Compound  Space group  System  Method  Length of the most stretched Al–Al bond at 0% tensile strain [angstrom]  Length of the most stretched Al–Al bond at 1.2% tensile strain [angstrom]  Length of the most stretched Al–Al bond at 3% tensile strain [angstrom]  Length of the most stretched Al–Al bond at 6% tensile strain [angstrom]  Length of the most stretched Al–Al bond at 9% tensile strain [angstrom]  Length of the most stretched Al–Al bond at 12% tensile strain [angstrom]
platinum dialuminide (PtAl₂)  No. 225  fluorite-type, strain applied normal to the (100) planes, in-plane lattice constrained  r²SCAN  2.949  2.985  3.038  3.126  3.215  3.303